DFT results

- Cu3AgZn2Si2Te8 [C2], +1% biaxial strain in the (010) plane: PBEsol (remark: doubtful: the gap is so narrow that the bands may be crossed or inverted) computed smallest direct gap 0.128 eV